Computed values

Calculations on ordered Rb₀.₅Na₀.₅InTe₂ [#97] (temperature: 300, doping: 20) with DFT-r2SCAN yield a complexity factor with 10²⁰ electrons per cm³ at 300 K of 1.0, a ratio of the best axis's peak power factor with electrons at 300 K to the worst axis's at that doping of 1.3, a complexity factor with 10²⁰ holes per cm³ at 300 K of 2.5 and a ratio of the best axis's peak power factor with holes at 300 K to the worst axis's at that doping of 1.3.